Task: estimate the r2SCAN meta-GGA result for hexagonal NaBC (#194).
Answer: formation energy -0.12 eV atom⁻¹

Q: What does r²SCAN+rVV10 give for monoclinic ordered CuGaTe1.5Se0.5 (20-1) (#5)?
A: The surface energy γ is 0.57 J/m^2.